{"compound": "V₄Rh(100) surface", "space_group": "#12", "method": "r2SCAN", "surface energy per unit area [J m-2]": 2.9}
{"compound": "Ti2MoFe6", "space_group": "R-3m", "system": "(01-18) surface", "method": "r2SCAN", "surface energy per unit area [J m-2]": 2.7}
{"compound": "Fe₄Ir(121) surface", "space_group": "#87", "method": "r2SCAN", "surface energy per unit area [J m-2]": 2.5}
{"compound": "K5SiP3", "space_group": "P21/c", "system": "(10-1) surface", "method": "r2SCAN", "surface energy per unit area [J m-2]": 0.2}
{"compound": "ZrTi₃CrMn₃Fe₄(101̄) surface", "space_group": "#8", "method": "r2SCAN", "surface energy per unit area [J m-2]": 2.5}
{"compound": "CoGa3", "space_group": "P42/mnm", "system": "(212) surface, no spin", "method": "r2SCAN", "surface energy per unit area [J m-2]": 1.2}
{"compound": "Heusler Co₂FeGa(111) surface", "method": "r2SCAN", "surface energy per unit area [J m-2]": 2.6}
{"compound": "Hg₄Po₃Te(110) surface", "space_group": "#6", "method": "r²SCAN+rVV10", "remark": "perhaps lowered by a distortion", "surface energy per unit area [J m-2]": 0.2}
{"compound": "Ba₈Mn₈O₂₁(101̄) surface", "space_group": "#5", "method": "r2SCAN", "surface energy per unit area [J m-2]": 1.0}
{"compound": "ScZr₂NbFe₈(211) surface", "space_group": "#115", "method": "r²SCAN+rVV10", "surface energy per unit area [J m-2]": 2.7}
{"compound": "MnFe2", "space_group": "I4/mmm", "system": "(103) surface", "method": "r2SCAN", "surface energy per unit area [J m-2]": 2.3}
{"compound": "MnPd2", "space_group": "P4/mmm", "system": "(103) surface", "method": "r2SCAN", "surface energy per unit area [J m-2]": 1.6}
{"compound": "La₅Rh₃Se₂(0001) surface", "space_group": "#164", "method": "r2SCAN", "surface energy per unit area [J m-2]": 0.8}
{"compound": "Sr₈Ru₄WTeO₂₄(101̄) surface", "space_group": "#10", "method": "r2SCAN", "remark": "perhaps lowered by a distortion", "surface energy per unit area [J m-2]": 0.9}
{"compound": "LiCa2BiO", "space_group": "P4/mmm", "system": "(101) surface", "method": "r²SCAN+rVV10", "remark": "may be polar", "surface energy per unit area [J m-2]": 1.4}
{"compound": "In₂SnSe(112̄6) surface", "space_group": "#160", "method": "r²SCAN+rVV10", "surface energy per unit area [J m-2]": 0.3}